Simulation summary

[ωB97M-V//ωB97X-D3(BJ)] gaseous AuMe, name: methylgold: Au 6s share of the orbital emptied by vertical ionization = 45 %, C 2p share of the orbital emptied by vertical ionization = 30 %, Au 5d share of the orbital emptied by vertical ionization = 22 %, root-mean-square radius of the orbital emptied by vertical ionization = 1.6 Å